DFT results

compound & system & theory & remark & quadrupole coupling C_Q of ¹⁷O [MHz] & field-gradient asymmetry η \\
\hline
amorphous InGaZnO4 generated with a cooling rate of 3 K/ps & O atom (bonded to 1 In, 1 Ga and 1 Zn; 2.56 Å from the defect) at an O vacancy holding one H (charge +1; as H on metal; the missing O was bonded to 1 Ga and 2 Zn; nearest metals Ga at 1.5 Å, Zn at 2.0 Å, Zn at 2.6 Å, Ga at 2.9 Å and Ga at 2.9 Å) & r²SCAN & such values missed their lab check; a learned potential made the glass; includes a lasting rearrangement of the glass & 5.65 & 0.57 \\